Computed values

crystal & case & method & remark & core-level Ru 3d5/2 binding energy (from the Fermi level, calibrated to one measured line) [eV] & core-level Ru 3d5/2 binding-energy shift (relative to the substrate's own line) [eV] \\
\hline
adsorbate-free Ru(0001) & surface Ru atom (bonded to 9 Ru, and to N and Hf of the adsorbate; 0.2 Å above the adsorbate-free surface's top heavy atom; one of 2 alike) beside intact adsorbed Hf(NEtMe)4, coverage 0.63 per nm² & PBEsol ΔSCF on r2SCAN+rVV10 geometries & its lab check passed, but had no case like this & 279.74 & -0.25 \\